Computed values

homogeneous gas reaction MoO₂Br₂ + HF → MoO(OH)Br₂F (addition route) | ωB97M-V//ωB97X-D3(BJ) (remark: not checked against measurements) | enthalpic barrier at 298 K from infinitely separated reactants along the singlet reaction path: 56.7 kJ/mol
the gas-phase abstraction In(CH3)3 + NH2 → In(CH2)(CH3)2 + NH3 | PW6B95-D3(BJ)//ωB97X-D3(BJ) (remark: the same calculation in ωB97M-V missed its lab check on activation energies) | activation enthalpy at 298 K relative to the separated reactants on the doublet surface: 16.5 kJ/mol